DFT results

harmonic transition-state theory on r2SCAN+rVV10//rev-vdW-DF2 gives the reaction cyclo[C(C(C)(CH2))CHCHC(CO)CHCH]* → cyclo[C(C(C)(CH2))CHCHCCHCH]* + CO* on Ru(10-11) (remark: the same calculation in rev-vdW-DF2 missed its lab check on barriers) a log10 of the rate constant of the forward reaction in s⁻¹ at 200 °C of 2.4, a log10 of the rate constant of the forward reaction in s⁻¹ at 300 °C of 4.6, a log10 of the rate constant of the forward reaction in s⁻¹ at 400 °C of 6.1 and a log10 of the reverse rate constant in s⁻¹ at 300 °C, per site at unit coverages of 3.9.
harmonic transition-state theory on r2SCAN+rVV10//rev-vdW-DF2 gives the reaction MoO2Cl2* → MoOCl2* + O* on Mo(110) precovered with 10.7 NH per nm² (1.12 nm² cell) (remark: the same calculation in rev-vdW-DF2 missed its lab check on clean surfaces' barriers; the layer rearranges into a higher form than its reference, and a lower one may exist; may be too fast, as any rise to the separated fragments isn't counted) a log10 of the rate constant of the forward reaction in s⁻¹ at 200 °C of 3.6, a log10 of the rate constant of the forward reaction in s⁻¹ at 300 °C of 5.3, a log10 of the rate constant of the forward reaction in s⁻¹ at 400 °C of 6.5 and a log10 of the reactive sticking coefficient at 300 °C, neglecting site blocking by the layer of 0.0.